cesium hexafluoroantimonate (space group R3̄, #148), (112̄0) slab, slab thickness = 4.1 Å by PBE → mean distance to the nearest neighbour 2.060 Å, distance between the film's outermost nuclei 2.682 Å, shortest distance between two atoms 1.920 Å
HfTaC₂ (space group P4/mmm, #123), (110) slab, slab thickness = 4.5 Å by PBEsol → mean distance to the nearest neighbour 2.191 Å, distance between the film's outermost nuclei 2.290 Å, shortest distance between two atoms 2.131 Å
rock-salt aluminum nitride, (110) slab, slab thickness = 4.3 Å by PBEsol → mean distance to the nearest neighbour 1.985 Å, distance between the film's outermost nuclei 2.796 Å, shortest distance between two atoms 1.970 Å
ordered Mg₀.₅Cd₀.₅S (space group P3m1, #156), (112̄0) slab, slab thickness = 12.2 Å by r2SCAN → mean distance to the nearest neighbour 2.438 Å, distance between the film's outermost nuclei 10.70 Å, shortest distance between two atoms 2.369 Å
NbW₂S₆ (space group Cm, #8), nanosheet, N = 2 layers by PBE+D3(BJ) → mean distance to the nearest neighbour 2.412 Å, height between the outermost atoms 9.091 Å, mean spacing of the layers 5.928 Å
WAl₁₂ (space group Im3̄, #204), (001) slab, slab thickness = 11.3 Å by PBEsol → mean distance to the nearest neighbour 2.692 Å, distance between the film's outermost nuclei 10.04 Å, shortest distance between two atoms 2.624 Å
ordered Ga₀.₈Al₀.₂As (space group Cm, #8), (010) slab, slab thickness = 4.0 Å by LDA → mean distance to the nearest neighbour 2.383 Å, distance between the film's outermost nuclei 2.517 Å, shortest distance between two atoms 2.380 Å
In₂CO (space group R3m, #160), (112̄0) slab, slab thickness = 7.4 Å by PBE → mean distance to the nearest neighbour 2.150 Å, distance between the film's outermost nuclei 6.126 Å, shortest distance between two atoms 2.100 Å
RuCo₃Al₄ (space group P4/mmm, #123), (110) slab, slab thickness = 10.1 Å by PBEsol → mean distance to the nearest neighbour 2.441 Å, distance between the film's outermost nuclei 8.316 Å, shortest distance between two atoms 2.379 Å
orthorhombic ditungsten carbide, (001) slab, slab thickness = 7.8 Å by PBEsol → mean distance to the nearest neighbour 2.076 Å, distance between the film's outermost nuclei 6.351 Å, shortest distance between two atoms 2.058 Å
KScO₂ (space group R3̄m, #166), (112̄0) slab, slab thickness = 4.8 Å by PBEsol → mean distance to the nearest neighbour 2.207 Å, distance between the film's outermost nuclei 3.871 Å, shortest distance between two atoms 1.981 Å
Cs4RhCuC4 (space group P-3m1), (11-20) surface, 11.2 Å film by PBEsol → mean distance to the nearest neighbour 2.122 Å, distance between the film's outermost nuclei 8.822 Å, shortest distance between two atoms 1.277 Å